## Ag5Au5Zn2 (C2/m, monoclinic)
DFT-r2SCAN results
bulk elastic modulus: 121 GPa

## osmium tetrabromide (OsBr4) (Pbca, orthorhombic)
r2SCAN+rVV10 results
bulk elastic modulus: 17 GPa

## beta-germanium(IV) nitride (P6_3/m, hexagonal)
DFT-r2SCAN results
bulk elastic modulus: 199 GPa
lab value: bulk modulus 218 GPa (β)

## ScRh4Zn3 (R-3m, rhombohedral)
DFT-r2SCAN results
bulk elastic modulus: 181 GPa